Simulation summary

Compound & Space group & Functional & Surface energy σ [J m⁻²] \\
\hline
orthorhombic AcSn$_{5}$(103) slab & Immm, no. 71 & DFT (r2SCAN) & 0.47 \\
antiperovskite Ca$_{3}$GeN(100) slab & - & DFT (r2SCAN) & 0.77 \\